{"formula": "open-framework Si (Si24)", "case": "Zn_Si center (site 1 of 3), sublattice concentration 1/60", "xc": "HSEsol", "remark": "doubtful: the cell isn't fully relaxed", "calculated maximum gap around the Fermi energy [eV]": 0.415, "calculated HOMO-LUMO gap [eV]": 0.000, "total spin moment ms of the cell [Bohr magnetons]": 1.5, "maximum site-projected spin moment [Bohr magnetons]": 0.224, "observed": "undoped Si (Si24, orthorhombic, Cmcm): band gap 1.3 eV (direct, approximate value)"}
{"formula": "MnAu₈Cu₂", "case": "thin (110)-oriented layer, slab thickness of about 8 Å, surface indexed in the ordered cell", "xc": "r²SCAN", "DOS within ~0.2 eV of EF [states/eV per atom]": 0.332, "spin polarisation in the vicinity of the Fermi level [%]": -2.05, "maximum site-projected spin moment [Bohr magnetons]": 4.399}